Simulation summary

wurtzite-structure AlN containing 25 at.% beryllium and 25 at.% titanium relative to total cations, σ = 0, single SQS configuration, Al24Be12Ti12N48 by GGA-PBEsol (remark: functionals disagree widely) -> static dielectric constant perpendicular to c at fixed strain 11.97, ε_33^S (static) 24.50
wurtzite-structure AlN containing 8.33 at.% zinc and 8.33 at.% hafnium relative to total cations, (0001) film, ε_xx = ε_yy = -1%, single SQS cell (Al40Zn4Hf4N48) by GGA-PBEsol (remark: not checked against measurements) -> static dielectric constant perpendicular to c at fixed strain 8.96, ε_33^S (static) 11.86
wurtzite ZnO with Ca on 8.33% of the cation sites, (0001) film at +2% biaxial strain, one quasi-random Zn44Ca4O48 cell by DFT-LDA (remark: not checked against measurements) -> static dielectric constant perpendicular to c at fixed strain 9.38, ε_33^S (static) 10.82
wurtzite Al0.75Sc0.25N containing 2.08 at.% gadolinium relative to total cations, σ = 0, single SQS configuration, Al35Sc12GdN48 by DFT-LDA -> static dielectric constant perpendicular to c at fixed strain 9.61, ε_33^S (static) 12.83
wurtzite-structure GaN containing 16.7 at.% calcium and 16.7 at.% zirconium relative to total cations, σ = 0, single SQS configuration, Ga32Ca8Zr8N48 by HSE06 hybrid DFT (remark: not checked against measurements) -> static dielectric constant perpendicular to c at fixed strain 11.13, ε_33^S (static) 14.45
wurtzite GaN containing 33.3 at.% lutetium relative to total cations, (0001) film, ε_xx = ε_yy = -2%, single SQS cell (Ga32Lu16N48) by r2SCAN meta-GGA (remark: not checked against measurements) -> static dielectric constant perpendicular to c at fixed strain 10.18, ε_33^S (static) 11.98
wurtzite GaN containing 16.7 at.% lanthanum relative to total cations, (0001) film, ε_xx = ε_yy = -3%, single SQS cell (Ga40La8N48) by GGA-PBEsol (remark: not checked against measurements) -> static dielectric constant perpendicular to c at fixed strain 12.99, ε_33^S (static) 14.91
wurtzite-structure GaN containing 8.33 at.% calcium and 8.33 at.% silicon relative to total cations, (0001) film, ε_xx = ε_yy = +2%, single SQS cell (Ga40Ca4Si4N48) by r²SCAN+rVV10 (remark: not checked against measurements) -> static dielectric constant perpendicular to c at fixed strain 10.89, ε_33^S (static) 11.22
wurtzite-structure AlN containing 8.33 at.% calcium and 8.33 at.% tin relative to total cations, σ = 0, single SQS configuration, Al40Ca4Sn4N48 by HSE06 hybrid DFT -> static dielectric constant perpendicular to c at fixed strain 8.47, ε_33^S (static) 10.24
Sc-doped wurtzite AlN with Sc on 41.7% of cation sites, confined to alternate (0001) planes, Al28Sc20N48 supercell, zero stress by DFT-LDA -> static dielectric constant perpendicular to c at fixed strain 10.44, ε_33^S (static) 12.74
wurtzite GaN with Zn on 12.5% of the cation sites and Mo on 4.17% of the cation sites, stress-free, one quasi-random Ga40Zn6Mo2N48 cell by HSE06 hybrid DFT (remark: not checked against measurements) -> static dielectric constant perpendicular to c at fixed strain 10.77, ε_33^S (static) 12.98
wurtzite Al0.75Sc0.25N with Mg on 4.17% of the cation sites and Hf on 4.17% of the cation sites, stress-free, one quasi-random Al32Sc12Hf2Mg2N48 cell by HSE06 hybrid DFT -> static dielectric constant perpendicular to c at fixed strain 9.12, ε_33^S (static) 12.53
wurtzite AlN with Dy on 8.33% of the cation sites, stress-free, one quasi-random Al44Dy4N48 cell by GGA-PBEsol -> static dielectric constant perpendicular to c at fixed strain 8.95, ε_33^S (static) 10.88
wurtzite AlN with Sc on 16.7% of the cation sites, with the dopants filling whole columns along c, stress-free, Al40Sc8N48 cell by HSE06 hybrid DFT -> static dielectric constant perpendicular to c at fixed strain 8.56, ε_33^S (static) 10.93
wurtzite AlN containing 20.8 at.% scandium relative to total cations, σ = 0, single SQS configuration, Al38Sc10N48 by DFT-LDA -> static dielectric constant perpendicular to c at fixed strain 9.18, ε_33^S (static) 11.89
wurtzite AlN carrying Ca on the cation sublattice at 8.33% site occupancy and O on the anion sublattice at 8.33% site occupancy, σ = 0, single SQS configuration, Al44Ca4N44O4 by GGA-PBEsol -> static dielectric constant perpendicular to c at fixed strain 8.49, ε_33^S (static) 10.46
wurtzite AlN with Y on 8.33% of the cation sites, (0001) film at +2% biaxial strain, one quasi-random Al44Y4N48 cell by r²SCAN+rVV10 (remark: not checked against measurements) -> static dielectric constant perpendicular to c at fixed strain 8.83, ε_33^S (static) 10.77
wurtzite AlN with Gd on 33.3% of the cation sites, stress-free, one quasi-random Al32Gd16N48 cell by r2SCAN meta-GGA -> static dielectric constant perpendicular to c at fixed strain 10.87, ε_33^S (static) 13.88
wurtzite-structure GaN containing 25 at.% magnesium and 25 at.% tin relative to total cations, σ = 0, single SQS configuration, Ga24Mg12Sn12N48 by HSE06 hybrid DFT (remark: not checked against measurements) -> static dielectric constant perpendicular to c at fixed strain 9.89, ε_33^S (static) 11.12
wurtzite-structure AlN containing 4.17 at.% zinc and 4.17 at.% hafnium relative to total cations, σ = 0, single SQS configuration, Al44Zn2Hf2N48 by r2SCAN meta-GGA -> static dielectric constant perpendicular to c at fixed strain 8.14, ε_33^S (static) 9.86
wurtzite AlN containing 16.7 at.% yttrium relative to total cations, (0001) film, ε_xx = ε_yy = +3%, single SQS cell (Al40Y8N48) by GGA-PBEsol (remark: not checked against measurements) -> static dielectric constant perpendicular to c at fixed strain 10.25, ε_33^S (static) 13.27
wurtzite Al0.75Sc0.25N containing 8.33 at.% lutetium relative to total cations, σ = 0, single SQS configuration, Al32Sc12Lu4N48 by HSE06 hybrid DFT -> static dielectric constant perpendicular to c at fixed strain 9.26, ε_33^S (static) 12.85
wurtzite-structure GaN containing 8.33 at.% beryllium and 8.33 at.% titanium relative to total cations, σ = 0, single SQS configuration, Ga40Be4Ti4N48 by GGA-PBEsol (remark: not checked against measurements) -> static dielectric constant perpendicular to c at fixed strain 11.03, ε_33^S (static) 12.97
wurtzite GaN with Be on 16.7% of the cation sites and Ti on 16.7% of the cation sites, stress-free, one quasi-random Ga32Be8Ti8N48 cell by DFT-LDA (remark: not checked against measurements) -> static dielectric constant perpendicular to c at fixed strain 11.71, ε_33^S (static) 14.40